We ran VASP (PBEsol, Makov-Payne) on threefold F beside Y in HfO2, 5 nm on 1 nm of SiO2 with a dipole of +0.2 V and found that its binding energy is 0.518 eV, its log10 of the threshold drift in mV is 0.496, its log10 of the gate leakage in A/cm² is -4.89 and its log10 of the telegraph noise in µV is 2.56.